According to HSE06, an Al vacancy in the near-interface region of SiO$_{2}$ on polar-face Al$_{0.25}$Ga$_{0.75}$N (3.9 Å into the Al0.25Ga0.75N from interface 2, the N face, (000-1), of Al0.25Ga0.75N against SiO2, at a site bonded to 4 N) (remark: one site in one model; a metastable level; not converged with the cell's size; this method missed its lab check) has a vertical charge transition level above the Al$_{0.25}$Ga$_{0.75}$N VBM (charge -1 → -2) of 2.36 eV, an ionic relaxation energy in charge state -2 after a vertical transition from charge state -1 of 0.72 eV, a vertical charge transition level above the Al$_{0.25}$Ga$_{0.75}$N VBM (charge -2 → -1) of 0.99 eV, an ionic relaxation energy in charge state -1 after a vertical transition from charge state -2 of 0.65 eV and an offset ΔQ of the potential energy minima in the configuration coordinate diagram, -1/-2 of 2.2 amu^½ Å.